Simulation summary

| Compound | Symmetry | Theory | Volume per atom [Å^3/atom] |
|---|---|---|---|
| CsCuC<sub>2</sub> | P4/mmm | SCAN | 28.1 |